Simulation summary

compound  symmetry  system  theory  total spin moment ms of the cell [Bohr magnetons]
LiSc2NbO6  R3, no. 146  Mo replacing Nb (Mo_Nb), 1 of 4 replaced  PBEsol+U  1